orthorhombic AsTaO4 (Cmc21) was studied in DFT-r2SCAN, where its formation energy equals -2.22 eV/atom. Within PET-MAD-S 1.6 (machine-learned potential), cubic NbO (Pm-3m) (-0.5% uniaxial strain along [111]) is found to have an energy relative to the unstrained cell of 0.192 meV/atom and a uniaxial stress, positive in tension of -1.048 GPa.